Computed values

Crystal; Symmetry; Case; Method; Result
wurtzite SiGe; No. 186; -; GW (G0W0 from PBE); computed smallest direct gap 1.107 eV
tetragonal Li₂PbNAs; No. 123; under biaxial strain of -0.5% in the (001) plane; optB88-vdW; "density of states within about 0.2 eV of the Fermi level 0.638 states/eV per atom; energy relative to the unstrained cell 0.400 meV/atom; mean in-plane stress, positive in tension -0.751 GPa"